We ran r²SCAN+U on Mn₇F₁₆ (space group R-3) and found that its largest atom-resolved magnetic moment is 4.16 μB, its magnetization is 0.00 T and its ferromagnetic stabilization energy relative to the lowest competing magnetic order is -3 meV per magnetic atom.

When Sc₄AlN₃(0001) surface (space group P6₃/mmc) is calculated with r²SCAN+rVV10, the specific surface energy is 2.04 J m⁻².

We ran r²SCAN on Ba₂Pd₈As(011) surface (space group Amm2) and found that its specific surface energy is 1.16 J m⁻².

When ZrTi₂S(011) surface (space group Cmcm) is calculated with r²SCAN, the specific surface energy is 1.96 J m⁻².

When InSiTe3 (space group R-3) is calculated with r²SCAN+rVV10, the ΔEf is -0.30 eV atom⁻¹.

We ran r²SCAN+rVV10 on Zr₂GaSb₃ (space group P-4m2) and found that its magnetic moment per atom is 0.00 Bohr magnetons per atom.

We ran r²SCAN+rVV10 on hafnium titanate(102) surface (space group P2₁2₁2) and found that its ionization potential (IP) is 7.85 eV.

When NiMo₁₇N₃₆ (space group R3m) is calculated with r²SCANh, the density is 7.23 g cm⁻³ and the decomposition energy ΔEd (compound minus competing phases) is 119 meV per atom.

We ran r²SCAN on the neutral O vacancy in forsterite (magnesium orthosilicate) (space group Pnma) and found that its vacancy-induced Δμ_tot is 0.00 μB.

When MnSb2Se4 (space group R-3m) is calculated with r²SCAN+rVV10, the density is 5.73 g cm⁻³, the decomposition energy ΔEd (compound minus competing phases) is 26 meV per atom and the E_coh per atom is 3.28 eV atom⁻¹.

We ran r²SCAN on KPd₂Se₃ (space group P-3m1) and found that its magnetic moment per atom is 0.00 Bohr magnetons per atom.

When NiVO₄ (space group C2/m) is calculated with r²SCANh, the computed lowest direct bandgap is 1.30 eV, the density is 4.39 g cm⁻³ and the decomposition energy ΔEd (compound minus competing phases) is 124 meV per atom.